Q: What does harmonic transition-state theory on rev-vdW-DF2 give for SiBr3I(ads) → SiBr3(ads) + I(ads) on Si-terminated tetragonal MoSi2(112) (remark: this method missed its lab check on barriers)?
A: The 300 °C reverse rate constant per site at unit coverages, log10(k/s⁻¹) is -1.4 and the log10 of the reactive uptake coefficient per gas-surface collision at T = 300 °C is 0.0.

Task: estimate the harmonic transition-state theory on rev-vdW-DF2 result for the bond scission of adsorbed SiBrN(CH3)2 that gives N(CH3)2* and SiBr* on Si-terminated C54-type TiSi2(111) (remark: this method missed its lab check on barriers; a lower minimum than the products' lies just after the saddle).
Answer: 300 °C reverse rate constant per site at unit coverages, log10(k/s⁻¹) 9.1

Task: estimate the harmonic transition-state theory on rev-vdW-DF2 result for the reaction hfac* + CH3OH* → Hhfac* + CH3O* on Rh(111) (Hhfac: hexafluoroacetylacetone (enol), hfac: hexafluoroacetylacetonate) (remark: this method missed its lab check on barriers; no saddle was found on the path).
Answer: 300 °C reverse rate constant per site at unit coverages, log10(k/s⁻¹) 11.5

Task: estimate the harmonic transition-state theory on RPBE//rev-vdW-DF2 result for the splitting of surface-bound N2H4 into 2 surface-bound NH2 fragments on the (0001) face of ruthenium already carrying 9.8 NH per square nanometer (slab cell with a surface area of 1.02 nm²) (remark: the layer rearranges into a higher form than its reference, and a lower one may exist; the barrier may be too high, as the path starts above the reactants' lowest state).
Answer: 300 °C reverse rate constant per site at unit coverages, log10(k/s⁻¹) 0.4